First-principles data

missing zinc atom with 2 added H near the interface of amorphous HfO₂ on amorphous InGaZn₄O₇, a-InGaZn₄O₇ side of interface 1, d = 2.2 Å
functional: HISS
remark: one site in one model; the defect moves or rebonds away from this site; includes a wider rearrangement of the stack; the passivant doesn't stay bonded at the defect; not checked against measurements
passivation reaction energy at the midgap Fermi level of amorphous InGaZn₄O₇, chemical potential set by H₂ molecules (negative if exothermic): -4.96 eV

hydroxylated α-Al₂O₃(0001) (15.3 bridging OH/nm²), surface O atom (bonded to 2 Al, and to Hf of the adsorbate; level with the adsorbate-free surface's top heavy atom; one of 3 alike) beside the adsorbed product of the step O-H* + (O)2Hf(NEtMe)2* → (O)3Hf(NEtMe)* + HNEtMe (earlier: Hf(NEtMe)4 binds at O-H and loses NEtMe as HNEtMe, then the grafted group loses NEtMe as HNEtMe to another O-H), surface coverage 0.73 nm⁻²
functional: r2SCAN on r2SCAN+rVV10 geometries
remark: the product may have lower forms
Bader effective charge of oxygen in the ground state: -1.46 e
net Bader charge of the core-ionized oxygen atom, core-hole charge included: -0.85 e
initial-state O 1s CLS range over like atoms (max − min): 0.23 eV

quartz (SiO₂) (space group P3₂21), scandium atom occupying a silicon lattice site, charge +1, spin 1, about C1 symmetry, nucleus: O with 1 Si at 1.67 Å and 1 Sc at 2.18 Å, 2.9 Å from the atom with the most spin
functional: HSE
remark: a lower, rearranged state exists
isotropic part of the ¹⁷O hyperfine tensor: -24.7 MHz
¹⁷O axial hyperfine parameter b with A∥ = a + 2b: -63.8 MHz
quadrupolar coupling constant χ of oxygen-17: -14.0 MHz
quadrupole asymmetry parameter: 0.55
∫(ρ↑ − ρ↓) dV over the atom's Voronoi cell: 0.843 electrons
s-orbital spin population in the atom's PAW sphere: 0.012 electrons

a-In₂O₃ with interstitial Cl, at a site where it rests at charge -1 as a chloride ion, with Cl bonded to In at 2.67 Å, In at 2.72 Å, In at 2.89 Å, In at 2.96 Å, Fermi level at the conduction band minimum, against ½Cl2
functional: HSE
remark: a learned potential made the glass; not checked against measurements; one site in one model
formation energy of the defect in the -1 charge state: 0.32 eV

A-La₂O₃, oxygen divacancy, charge -2, spin 1, on the O site with 6 La at a mean 2.73 Å and the O site with 4 La at a mean 2.39 Å, about Cs symmetry, nucleus: La with 6 O at 2.34 to 2.73 Å, 6.73 Å from the atom with the most spin, mean of 2 alike
functional: DD-PBE0 on HSE06 geometries
remark: hardly checked against measurements for such a metal; the orbital term is left out, and may be large; the isotropic part lacks core polarization
isotropic part of the ¹³⁹La hyperfine tensor: 12.8 MHz
lanthanum-139 axial hyperfine parameter b (with A∥ = a + 2b): 1.01 MHz

aqueous [In(OH)(H2O)5]²⁺, octahedral, singlet
functional: ωB97M-V/SMD//B3LYP-D4 with no outer waters
ε_HOMO: -10.982 eV
lowest unoccupied MO energy (orbital may be spatially diffuse): -0.087 eV
implicit-solvent free energy of solvation: -986.9 kJ/mol
μ (center-of-mass origin): 8.15 D

a-HfO₂ with an OH site density of 6.7 sites/nm², reaction O-H* + Hf(OtBu)4 → O-Hf(OtBu)3* + tBuOH (Hf(OtBu)4 = tetrakis(tert-butoxo)hafnium) at a full inhibitor layer of butanethiol (bound by BuSH + OH* → C4H9S* + H2O; 3.3 per nm²), 1.19 nm² surface unit cell
functional: rev-vdW-DF2//r2SCAN+rVV10
remark: not checked against measurements; a surface atom is drawn up, over an unknown barrier; one patch of a glass that a learned potential made
energy change of reaction from isolated reactants to adsorbed products: 0.51 eV
reaction energy to the fully separated products, referenced to the separated reactants: 0.72 eV

amorphous Ga-Zn-O with Ga:Zn = 1:2, O atom (bonded to 3 Ga; 2.71 Å from the defect) at an O vacancy holding one H (charge -1; as H on metal; the missing O was bonded to 2 Ga and 1 Zn; nearest metals Zn at 1.6 Å, Ga at 1.8 Å, Zn at 3.0 Å, Ga at 3.2 Å and Zn at 3.3 Å)
functional: r²SCAN
remark: not checked against measurements; a learned potential made the glass; metals trap two of the electrons, and in HSE06 such forms are almost never as stable as charge +1; without the cell's charged background, about 0.2 eV higher per unit of positive charge; with the core hole its sign may differ
initial-state O 1s core-level shift (CLS) from the mean O binding energy in the defect-free film: 0.49 eV
O 1s binding energy shift without final-state effects, relative to the same atom in the absence of the defect: 0.06 eV

proton attached to O at the 180° (213̄0) domain boundary in wurtzite-type ZnO, kinked IDB*, kink spacing 2½ cells, migrating by kink motion, charge state +1, one defect per 89 Å² of wall
functional: HSE06 on r2SCAN+rVV10 geometries
remark: not checked against measurements; the defect partly reverses its neighbours; uncorrected for its images' field, which can attract the wall
binding energy of the defect to the domain wall, positive for attraction: 0.330 eV
magnitude of the defect energy difference between the two domains: 0.001 eV

amorphous InGaZnO4, O atom (bonded to 2 In and 2 Zn; 3.27 Å from the defect) at an O vacancy (charge +2; the missing O was bonded to 2 In, 1 Ga and 1 Zn; nearest metals Ga at 2.1 Å, In at 2.4 Å, Zn at 2.6 Å, In at 2.8 Å and Zn at 3.2 Å)
functional: LAK on r2SCAN geometries
remark: such values missed their lab check; a learned potential made the glass; includes a lasting rearrangement of the glass
¹⁷O C_Q: 2.09 MHz

gas-phase dissociative ionization e⁻ + GeMe(SiH3) → Ge(SiH3) + CH3⁺ + 2 e⁻
functional: B2GP-PLYP-D3(BJ)//ωB97X-D3(BJ)
remark: not checked against measurements
Eth (thermochemical, 0 K): 12.39 eV

bare C54-phase TiSi₂(001), surface Ti atom (bonded to 8 Si, and to In of the adsorbate; 0.1 Å below the adsorbate-free surface's top heavy atom) beside reacted InMe3 (split into C2H6In (on Si and Ti) and CH3 (on Si)), surface coverage 0.64 nm⁻²
functional: PBEsol ΔSCF on r2SCAN+rVV10 geometries
remark: its lab check passed, but had no case like this; the thin slab distorts; the surface is metastable, as it has a lower form; other products may be lower
Ti 2p3/2 CLS relative to the substrate component: 0.46 eV

gas-phase reaction BiH3 + NH3 → BiH2(NH2) + H2
functional: transition-state theory on CCSD(T)//PBE0-D3(BJ)
remark: not checked against measurements; the barrier from the reactants' complex may be much higher
log10(k_obs/s⁻¹) under pseudo-first-order conditions, 100 Pa co-reactant, 200 °C: -16.8
log10(k_obs/s⁻¹) under pseudo-first-order conditions, 100 Pa co-reactant, 300 °C: -13.2
log10(k_obs/s⁻¹) under pseudo-first-order conditions, 100 Pa co-reactant, 400 °C: -10.7

clean (111) surface of copper, reaction RuO4 → RuO3* + O* at a full inhibitor layer of butylamine (bound by BuNH2 → C4H10N* + ½ H2; 6.1 per nm²), less one molecule per cell,, 1.48 nm² surface unit cell
functional: rev-vdW-DF2//r2SCAN+rVV10
remark: not checked against measurements; from a constrained structure, not a true saddle
ΔETS (vs. separated reactants): -1.95 eV
transition-state energy relative to the adsorbed state: 0.67 eV
ETS(inhibited) − ETS(uninhibited), each at its best site: -0.15 eV

a-TiO₂ with an OH site density of 4.1 sites/nm², reaction C6H6N* + H* → aniline at a full inhibitor layer of aniline (bound by aniline + OH* → C6H6N* + H2O; 2.7 per nm²), 1.46 nm² surface unit cell
functional: r2SCAN+rVV10
remark: one patch of a glass that a learned potential made
H–N separation at the saddle point for the bond that forms: 1.49 Å
dTS(O–H) of the bond cleaved in the reaction: 1.11 Å
dTS(N–Ti) of the bond cleaved in the reaction: 2.04 Å
lower limit of the transition-state imaginary frequency: 438 1/cm
ZPE correction to the barrier: -0.10 eV

the gas-phase reaction SiMe3(NSi2H6) → SiMe3 + NSi2H6, NSi2H6: disilylamido
functional: a collision-limit estimate on ωB97M(2)//PBE0-D3(BJ)
remark: not checked against measurements
log10 of an upper bound on the high-pressure rate constant in s⁻¹ at 200 °C: -34.4
log10 of an upper bound on the high-pressure rate constant in s⁻¹ at 300 °C: -24.9
log10 of an upper bound on the high-pressure rate constant in s⁻¹ at 400 °C: -18.3

entrance-channel complex of Si(OCH₃)₃(CH₂CH₂CH₃)(g) + Si(OH)(NH₂)₃(g) → Si(NH₂)₃(OSi(OCH₃)₂(CH₂CH₂CH₃))(g) + CH₃OH(g), singlet; second reactant: a molecular model of a silanol on nitride; surface modeled: silicon nitride
functional: ωB97M-V//ωB97X-D3(BJ)
remark: not checked against measurements
relative enthalpy ΔH at 298 K (isolated reactants taken as zero): -34.1 kJ/mol

the aqueous cleavage of the Si-N bond of Si(OH)3-NH2 (a cluster model of silicon nitride) by OH⁻, 4 further explicit waters, etchant at 1 mol/L, associative path
functional: DLPNO-CCSD(T)/CBS//B3LYP-D4 plus ωB97M-V/SMD solvation
remark: this method missed its lab check
free energy of the pre-reaction complex with respect to the isolated reactants at 25 °C: -6.1 kJ/mol
G(TS1) − G(separated reactants) for Si–O bond formation with H transfer at 25 °C: 43.3 kJ/mol
ΔG(INT1, adduct) at 25 °C relative to separated reactants: 10.0 kJ/mol
Gibbs free energy of the second transition state (H transfer) relative to the separated reactants at 25 °C: 33.6 kJ/mol
ΔG of the second intermediate vs. separated reactants (adduct, 25 °C): 1.3 kJ/mol
Gibbs free energy of the third intermediate (adduct) relative to the separated reactants at 25 °C: -10.3 kJ/mol

wurtzite GaN, gold atom occupying a gallium lattice site, total magnetic moment 2 μB for q = 0 and 1 μB for q = -1
functional: HSE
remark: such energies were too low in their lab check
Eem for electron capture at q = 0 (vertical, if radiative): 1.24 eV
vertical absorption energy for exciting an electron from the defect at charge -1 to the conduction band: 2.13 eV
Eem for hole capture at q = -1 (vertical, if radiative): 1.08 eV
vertical optical transition energy for hole ionization at q = 0: 1.98 eV

wurtzite GaN with Mg on 4.17% of the cation sites and Ta on 2.08% of the cation sites, stress-free, one quasi-random Ga45Mg2TaN48 cell, single domain
functional: DFT-LDA
remark: not checked against measurements
stiffness coefficient C11: 350 GPa
stiffness coefficient C12: 137 GPa
stiffness coefficient C13: 103 GPa
stiffness coefficient C33: 381 GPa
stiffness coefficient C44: 91 GPa

a free-standing (010) film of 6 cation layers cut from polar orthorhombic (Pca21) ZrO2, polar axis c, with 1 × (O replaced by NH) on each face per 27 Å² cell
functional: r2SCAN+rVV10
remark: not checked against measurements
surface energy γ (mean of both faces, relative to the crystal and free NH3 and H2O at 0 K): 2.83 J/m^2
formation energy relative to bulk monoclinic P21/c and gas-phase NH₃ and H₂O at 0 K: 825.2 meV per cation
ΔE_bulk of the parent phase relative to the m-phase (P21/c): 34.8 meV per cation
reaction energy relative to the bare film per O replaced by NH, with NH₃ consumed and H₂O released (negative if favorable): 1.240 eV

wurtzite BeO with Zn on 50% of the cation sites, stress-free, one quasi-random Be24Zn24O48 cell, single domain
functional: HSE
remark: not checked against measurements
piezoelectric strain coefficient d33: 5.5 pm/V
piezoelectric strain coefficient d31: -2.5 pm/V
piezoelectric strain coefficient d15: -2.3 pm/V
d33,f with in-plane substrate clamping, along c: 3.62 pm/V

SOF₂ → SF₂ + O (gas phase)
functional: r2SCAN-D4//ωB97X-D3(BJ)
remark: not checked against measurements
bond dissociation energy D_0: 5.77 eV

Ta₄N₅ (space group I4/m), Ag dissolved, chemical potentials bounded by the elemental phases or spontaneous vacancy formation, competing compounds not considered
functional: RPBE on r2SCAN geometries
remark: not checked against measurements; this route is in doubt
equilibrium interstitial diffusion activation energy Q in the Ta-rich limit, measured from its lowest-energy site: 5.51 eV
equilibrium interstitial diffusion activation energy Q in the N-rich limit, measured from its lowest-energy site: 5.21 eV

InCl₃ adsorbed on the clean Ir(111) surface, molecular adsorption, coverage 0.98 nm⁻²
functional: rev-vdW-DF2
remark: at best metastable, as a reacted form is lower in r2SCAN+rVV10
shortest interfacial In-Ir bond, adsorbate In to substrate Ir: 2.59 Å

amorphous mixed oxide of indium, gallium and zinc in the atomic proportions 4:1:1, O atom (bonded to 4 In; to 3 In without the defect; 2.47 Å from the defect) at an O vacancy holding two H (charge 0; as two H on metals; the missing O was bonded to 4 In; nearest metals In at 2.2 Å, In at 2.2 Å, In at 2.2 Å, In at 2.3 Å and In at 3.7 Å)
functional: LAK on r2SCAN geometries
remark: such values missed their lab check; a learned potential made the glass; includes a lasting rearrangement of the glass
¹⁷O C_Q: 2.47 MHz

gaseous c-C4H7F, name: fluorocyclobutane
functional: binary-encounter-Bethe (BEB) theory on Hartree-Fock orbitals with an ωB97M-V threshold
remark: not checked against measurements
Maxwellian-averaged ionization rate coefficient at an electron temperature of 2 eV: 1.3e-16 m³/s
Maxwellian-averaged ionization rate coefficient at an electron temperature of 3 eV: 1.3e-15 m³/s
Maxwellian-averaged ionization rate coefficient at an electron temperature of 5 eV: 1e-14 m³/s
Maxwellian-averaged ionization rate coefficient at an electron temperature of 10 eV: 6.1e-14 m³/s

Ta₂AlC (space group P6₃/mmc), neutral vacancy on the tantalum sublattice, with pure tantalum as the reservoir for the removed atom
functional: PBEsol on rescaled r2SCAN geometries
remark: not checked against measurements
energy of formation: 3.63 eV

3-layer stack of BN in Ab Bc Ca stacking, stacking listed bottom to top, anions in uppercase, symmetric dual-gate doping, electronic temperature 300 K, fixed atomic positions
functional: r2SCAN+rVV10
remark: not checked against measurements
p_1/p_tot (layers numbered from the bottom) at hole doping p_tot = 3×10¹³ cm⁻²: 0.57
p_2/p_tot (layers numbered from the bottom) at hole doping p_tot = 3×10¹³ cm⁻²: 0.18
p_3/p_tot (layers numbered from the bottom) at hole doping p_tot = 3×10¹³ cm⁻²: 0.25
p_1/p_tot (layers numbered from the bottom) at hole doping p_tot = 1×10¹³ cm⁻²: 0.75
p_2/p_tot (layers numbered from the bottom) at hole doping p_tot = 1×10¹³ cm⁻²: 0.19
p_3/p_tot (layers numbered from the bottom) at hole doping p_tot = 1×10¹³ cm⁻²: 0.06

amorphous indium zinc oxide (In:Zn = 1:1 in atomic ratio) with interstitial hydrogen, 162-atom cell, configuration 2, Fermi energy at the conduction band edge, ½H₂ reference
functional: r²SCAN
remark: a learned potential made the glass; not checked against measurements; the trap may ionise in a larger cell; includes a lasting rearrangement of the glass
formation energy at the energetically preferred site for a hydroxyl beside a pair of trapped electrons, net charge -1: 0.17 eV

the reaction cyclo[C(CH2CH3)CH2CH2CH2CHCH]* → cyclo[C(CH2CH3)CH2CH2CHCHCH]* + H* on Ru(0001)
functional: harmonic transition-state theory on r2SCAN+rVV10//rev-vdW-DF2
remark: the same calculation in rev-vdW-DF2 missed its lab check on barriers
base-10 logarithm of the forward reaction rate constant in s⁻¹ at 200 °C: 8.2
base-10 logarithm of the forward reaction rate constant in s⁻¹ at 300 °C: 9.1
base-10 logarithm of the forward reaction rate constant in s⁻¹ at 400 °C: 9.8
common logarithm of the rate constant of the back reaction in s⁻¹ per site, at 300 °C and unit coverages: 4.7

amorphous mixed oxide of indium, gallium and zinc in the atomic proportions 2:2:1, Ga atom (with a share of the trapped electrons; neighbours O at 1.83, 1.92 and 1.93 Å; nearest metal In at 2.58 Å; 2.47 Å from the defect) at interstitial H (charge -1; as a hydroxyl; nearest metals Zn at 2.4 Å, Ga at 2.5 Å, In at 2.5 Å, In at 3.0 Å and Ga at 3.2 Å)
functional: LAK on r2SCAN geometries
remark: such values missed their lab check; a learned potential made the glass; it may ionize in a larger cell; metals trap two of the electrons, and in HSE06 such forms are almost never as stable as charge +1; the sign means little, as η is near 1
⁷¹Ga quadrupolar coupling constant C_Q: 23.1 MHz
η (EFG): 0.85